First-principles data

mBEEF run on tetragonal CsKNa2SeTe (#99) finished: energy relative to the composition-weighted average of K2Na2SeTe and Cs2Na2SeTe in their P4mm forms = 9.708 meV atom⁻¹